Simulation summary

| formula | space group | functional | K0 [GPa] |
|---|---|---|---|
| Co₃NiHf₄ | Im3̄m, cubic | PET-OMat-S (machine-learned potential) | 147 |
| Ag₃Bi₂PSe₆ | P3̄m1, trigonal | PET-MAD-S 1.6 (machine-learned potential) | 61 |